Computed values

rhombohedral ordered CGe₀.₅Si₀.₅ [#160] (at 2 GPa) was studied in r2SCAN+rVV10, where its dilatation ΔV/V equals -2.131 %.